Simulation summary

Formula, Symmetry, System, Theory, Remark, Result
stannite Cu2MnSnS4, I-42m, "+3% biaxial strain in the (110) plane, other dimensions held", MACE-MPA-0 (machine-learned potential), -, elastic strain energy 15.40 meV atom⁻¹; mean biaxial stress (tension positive) 3.735 GPa
GaScBa2O4F2, I4/mmm, -1% biaxial strain in the (110) plane, MACE-MPA-0 (machine-learned potential), -, elastic strain energy 1.439 meV atom⁻¹; mean biaxial stress (tension positive) -1.652 GPa
SnHfS4, P-3m1, "+2.4% biaxial strain in the (0001) plane, other dimensions held", vdW-DF-cx, -, elastic strain energy 12.62 meV atom⁻¹; mean biaxial stress (tension positive) 3.594 GPa
Cu2YBaO5, P4/mmm, "-2.25% biaxial strain in the (001) plane, other dimensions held", DFT (PBE), doubtful, elastic strain energy 17.20 meV atom⁻¹
SiSn, P3m1, "-1.5% biaxial strain in the (0001) plane, other dimensions held", GFN1-xTB (tight binding), -, elastic strain energy 5.709 meV atom⁻¹; mean biaxial stress (tension positive) -2.316 GPa
Co2Ni3CuAl6, Cm, -1.5% uniaxial strain along [001], PET-OMat-S (machine-learned potential), -, elastic strain energy 1.741 meV atom⁻¹; uniaxial stress σ (positive in tension) -3.115 GPa
Ir2Ag3LiO6, C2/m, -3% uniaxial strain along [010], MACE-MPA-0 (machine-learned potential), -, elastic strain energy 3.257 meV atom⁻¹; uniaxial stress σ (positive in tension) -2.639 GPa
GeSi3O8, P2/m, "+2% biaxial strain in the (010) plane, other dimensions held", CHGNet 0.3.0 (machine-learned potential), -, elastic strain energy 9.880 meV atom⁻¹; mean biaxial stress (tension positive) 9.082 GPa
ZnMgO2, R-3m, -1% uniaxial strain along [0001], PBEsol+D3, -, elastic strain energy 0.845 meV atom⁻¹; uniaxial stress σ (positive in tension) -2.919 GPa
CsCl-type ruthenium monosilicide, -, "-4.5% uniaxial strain along [001], other dimensions held", PET-MAD-S 1.6 (machine-learned potential), -, elastic strain energy 38.21 meV atom⁻¹; uniaxial stress σ (positive in tension) -23.19 GPa
CdTeMoO6, P-42_1m, -4.5% biaxial strain in the (001) plane, rev-vdW-DF2, -, elastic strain energy 35.34 meV atom⁻¹; mean biaxial stress (tension positive) -9.257 GPa
Pb3S2Se, P-3m1, +1.5% uniaxial strain along [0001], r2SCAN meta-GGA, -, elastic strain energy 1.007 meV atom⁻¹; uniaxial stress σ (positive in tension) 0.809 GPa
Zn2SiO4, I-42d, +3.6% uniaxial strain along [001], DFT (PBEsol), -, elastic strain energy 3.484 meV atom⁻¹; uniaxial stress σ (positive in tension) 2.842 GPa
Ti2GeSi3, C222, +1.2% uniaxial strain along [001], MACE-MPA-0 (machine-learned potential), -, elastic strain energy 1.580 meV atom⁻¹; uniaxial stress σ (positive in tension) 2.909 GPa
PbSnSTe, Pmn2_1, "-3% biaxial strain in the (010) plane, other dimensions held", rev-vdW-DF2, -, elastic strain energy 13.43 meV atom⁻¹; mean biaxial stress (tension positive) -2.132 GPa
CdI2-type tin diselenide, -, +3% shear strain between [1-100] and [11-20], DFT-LDA, -, elastic strain energy 2.663 meV atom⁻¹; shear stress 1.159 GPa
titanium orthosilicate, C2, "+4.5% uniaxial strain along [001], other dimensions held", MACE-MPA-0 (machine-learned potential), -, elastic strain energy 10.60 meV atom⁻¹; uniaxial stress σ (positive in tension) 4.124 GPa
Zn3O4, Fd-3m, +1.2% biaxial strain in the (111) plane, MACE-MPA-0 (machine-learned potential), -, elastic strain energy 1.956 meV atom⁻¹; mean biaxial stress (tension positive) 2.320 GPa
Ga8As7P, P3m1, "-2.4% biaxial strain in the (0001) plane, other dimensions held", GFN1-xTB (tight binding), -, elastic strain energy 12.52 meV atom⁻¹; mean biaxial stress (tension positive) -3.777 GPa
Tl6Sb5Bi, P-4m2, -1% uniaxial strain along [100], SevenNet-0 (machine-learned potential), -, elastic strain energy 0.262 meV atom⁻¹; uniaxial stress σ (positive in tension) -0.209 GPa
Cd7HgS6Te2, P3m1, "+2% biaxial strain in the (0001) plane, other dimensions held", PBE+D3(BJ), -, elastic strain energy 8.539 meV atom⁻¹; mean biaxial stress (tension positive) 2.414 GPa
ε-iron monosilicide, P2_13, +1% biaxial strain in the (111) plane, DFT-LDA, -, elastic strain energy 3.379 meV atom⁻¹; mean biaxial stress (tension positive) 5.088 GPa
WTaC2, P4/mmm, +1.2% biaxial strain in the (100) plane, r2SCAN meta-GGA, doubtful, elastic strain energy 6.118 meV atom⁻¹
carbon, -, "two-dimensional structure, +1.6% biaxial strain in its plane", AM05, -, "elastic strain energy 16.69 meV atom⁻¹; average in-plane stress σ2D (+ tensile, − compressive) 5.974 N/m"